Computed values

Compound & Symmetry & Case & Method & Remark & Result \\
\hline
HfZrO$_{4}$ (HZO) & Pc & Cr$_{Hf}$ defect, polar orthorhombic phase, Hf and Zr in alternate (001) planes, charge -2, spin 2, about C1 symmetry, nucleus: O with 2 Zr at 2.06 to 2.18 Å and 1 Hf at 2.11 Å, 2.5 Å from the atom with the most spin & HSE06 & - & isotropic hyperfine parameter a for ¹⁷O -7.33 MHz; uniaxial hyperfine constant b of the oxygen-17 nucleus (A∥ = a + 2b) -1.08 MHz; integrated spin magnetization in the atom's Voronoi volume 0.037 electrons; s contribution to the site's PAW-sphere spin magnetisation 0.003 electrons; l = 1 component of the spin population in the atom's PAW sphere 0.014 electrons \\
monoclinic hafnium oxide & P2$_{1}$/c & Sc$_{Hf}$–V$_{O}$, charge 0, spin 1/2, on the O site with 3 Hf at a mean 2.08 Å, about C1 symmetry, nucleus: O with 2 Hf at 2.02 to 2.04 Å and 1 Sc at 2.12 Å, 3.65 Å from the atom with the most spin & DD-PBE0 on HSE06 geometries & - & isotropic hyperfine parameter a for ¹⁷O -9.04 MHz; uniaxial hyperfine constant b of the oxygen-17 nucleus (A∥ = a + 2b) -2.41 MHz; ¹⁷O quadrupole coupling constant 0.83 MHz; integrated spin magnetization in the atom's Voronoi volume 0.035 electrons \\
m-zirconia & - & Ru$_{Zr}$ defect, charge -1, spin 1/2, about C1 symmetry, nucleus: O with 3 Zr at 2.13 to 2.28 Å and 1 Ru at 2.23 Å, 2.23 Å from the atom with the most spin & HSE06 & - & isotropic hyperfine parameter a for ¹⁷O -5.01 MHz; uniaxial hyperfine constant b of the oxygen-17 nucleus (A∥ = a + 2b) -2.05 MHz; ¹⁷O quadrupole coupling constant -2.07 MHz; quadrupole asymmetry parameter 0.42; integrated spin magnetization in the atom's Voronoi volume 0.010 electrons; s contribution to the site's PAW-sphere spin magnetisation 0.001 electrons \\
α-alumina & - & C$_{Al}$–Ca$_{Al}$, charge +1, spin 1/2, about C1 symmetry, nucleus: O with 4 Al at 1.87 to 2.04 Å, 2.74 Å from the atom with the most spin & DD-PBE0 on HSE06 geometries & a lower, rearranged state exists & isotropic hyperfine parameter a for ¹⁷O -6.26 MHz; uniaxial hyperfine constant b of the oxygen-17 nucleus (A∥ = a + 2b) -5.01 MHz; ¹⁷O quadrupole coupling constant 1.66 MHz; integrated spin magnetization in the atom's Voronoi volume 0.026 electrons \\